First-principles data

Compound & System & Method & Remark & Total electron impact ionisation cross-section at 70 eV [Å²] & Total electron impact ionisation cross-section at 100 eV [Å²] & Total electron impact ionisation cross-section at 200 eV [Å²] & Total electron impact ionisation cross-section at 500 eV [Å²] & Total electron impact ionisation cross-section at 1000 eV [Å²] \\
\hline
gaseous Ge(hmds)(OH) & name: (bis(trimethylsilyl)amido)(hydroxo)germanium & binary-encounter-Bethe (BEB) theory on G0W0 levels//ωB97X-D3(BJ) & not checked against measurements & 34.3 & 32.9 & 25.5 & 14.7 & 8.82 \\
gaseous BiF & name: bismuth monofluoride & binary-encounter-Bethe (BEB) theory on G0W0 levels//ωB97X-D3(BJ) & not checked against measurements & 5.87 & 5.61 & 4.41 & 2.60 & 1.58 \\
gaseous GaF(OH) & name: fluoro(hydroxo)gallium & binary-encounter-Bethe (BEB) theory on G0W0 levels//ωB97X-D3(BJ) & not checked against measurements & 6.08 & 6.31 & 5.65 & 3.78 & 2.46 \\
gaseous Sb(SMe)3 & name: tris(methanethiolato)antimony & binary-encounter-Bethe (BEB) theory on G0W0 levels//ωB97X-D3(BJ) & not checked against measurements & 27.0 & 25.2 & 18.8 & 10.5 & 6.25 \\